Simulation summary

At the DD-PBE0 on HSE06 geometries level, F on O's site next to interstitial H in alpha-Al2O3 [R-3c] (charge +1, spin 1/2, about C1 symmetry, nucleus: Al with 5 O at 1.86 to 1.95 Å, 1 H at 1.93 Å and 1 F at 2.03 Å, 1.93 Å from the atom with the most spin) (remark: this charge is never the stable one) shows a ²⁷Al CQ of 7.12 MHz and a spin density integrated over the atom's Voronoi cell of 0.007 electrons.
At the PBEsol on HSE06 geometries level, an aluminum-on-nitrogen antisite defect in AlN (charge +1, spin 3/2, about C3v symmetry, nucleus: Al with 4 N at 1.88 to 2.12 Å and 4 Al at 2.39 to 2.61 Å, 2.39 Å from the atom with the most spin) shows a ²⁷Al CQ of 8.47 MHz and a spin density integrated over the atom's Voronoi cell of 0.126 electrons.